Simulation summary

Calculations on Sc<sub>2</sub>Bi<sub>2</sub>Te<sub>3</sub> [No. 166] with PBE+D3(BJ) yield an average volume per atom of 29 Å^3/atom.